{"compound": "C12H8Ag2FeN8", "space_group": "C2/c", "system": "(010) surface, ending in half a plane of H over 2 C, 2 N, half a plane of H and 2 C", "method": "r²SCAN+rVV10", "tensile surface stress averaged over directions [N/m]": 0.0}
{"compound": "PbSe2", "space_group": "No. 140", "system": "(112) slab, terminated by Se over Pb2Se2", "method": "r²SCAN+rVV10", "tensile surface stress averaged over directions [N/m]": 0.0}
{"compound": "Cs2KCoF6", "space_group": "No. 71", "system": "(101) slab, terminated by half a plane of K over Cs", "method": "r²SCAN+U", "tensile surface stress averaged over directions [N/m]": 0.3}
{"compound": "Fe3Co", "space_group": "Cmcm", "system": "(110) surface, ending in FeCo over 2 Fe", "method": "r2SCAN meta-GGA", "tensile surface stress averaged over directions [N/m]": 2.0}
{"compound": "La2Rh2Ga", "space_group": "Cmce", "system": "(110) surface, ending in half a plane of Ga over LaRh", "method": "r2SCAN meta-GGA", "tensile surface stress averaged over directions [N/m]": 1.0}
{"compound": "MgPt5As", "space_group": "P4/mmm", "system": "(001) surface, ending in half a plane of As over 2 Pt", "method": "r2SCAN meta-GGA", "tensile surface stress averaged over directions [N/m]": 1.8}
{"compound": "Sc2MgGa2", "space_group": "No. 127", "system": "(100) slab, terminated by half a plane of Mg over Ga", "method": "r2SCAN meta-GGA", "tensile surface stress averaged over directions [N/m]": 1.2}
{"compound": "rock-salt HfN", "space_group": "Fm-3m", "system": "(100) surface, ending in HfN over HfN", "method": "r2SCAN meta-GGA", "tensile surface stress averaged over directions [N/m]": 4.4}
{"compound": "Hf2Nb2C3", "space_group": "No. 12", "system": "(001) slab, terminated by Nb over C", "method": "r2SCAN meta-GGA", "tensile surface stress averaged over directions [N/m]": 1.5}
{"compound": "Nd3BeCrS7", "space_group": "No. 173", "system": "(10-10) slab, terminated by Nd over S, S and BeS", "method": "r2SCAN meta-GGA", "remark": "4f levels left out", "tensile surface stress averaged over directions [N/m]": 0.4}
{"compound": "rock-salt NpP", "system": "(111) slab, terminated by half a plane of P over Np", "method": "r2SCAN meta-GGA", "tensile surface stress averaged over directions [N/m]": -0.5}
{"compound": "BaBiO2I", "space_group": "Cmcm", "system": "(110) surface, ending in Ba over I", "method": "r2SCAN meta-GGA", "tensile surface stress averaged over directions [N/m]": 0.0}
{"compound": "MnCo2Al3", "space_group": "No. 123", "system": "(100) slab, terminated by half a plane of MnCo2 over 3 Al", "method": "r2SCAN meta-GGA", "tensile surface stress averaged over directions [N/m]": 1.7}
{"compound": "Ta4CoP", "space_group": "No. 124", "system": "(110) slab, terminated by half a plane of CoP over Ta", "method": "r2SCAN meta-GGA", "tensile surface stress averaged over directions [N/m]": 3.2}
{"compound": "BiHfSbO6", "space_group": "P-31c", "system": "(10-12) surface, ending in 2 O over O", "method": "r2SCAN meta-GGA", "tensile surface stress averaged over directions [N/m]": 0.2}
{"compound": "C2H8Cl2CuN4", "space_group": "No. 15", "system": "(100) slab, terminated by H over H, C, H, H and H", "method": "r²SCAN+rVV10", "tensile surface stress averaged over directions [N/m]": 0.1}